Calculated properties

| compound | space group | system | method | result |
|---|---|---|---|---|
| Ca4Ir6O19 | I23 | - | r²SCAN | shear modulus 35 GPa; E 93 GPa |
| Cs4TiO4 | I-4 | - | HSE | calculated electronic band gap 4.1 eV |
| Hf3TiO8 | P-1 | (100) surface | r²SCAN | r2SCAN molecular adsorption energy of CH4 -0.17 eV |
| Mn6Fe4Ge5Si | Amm2 | - | r²SCAN | calculated electronic band gap 0.0 eV |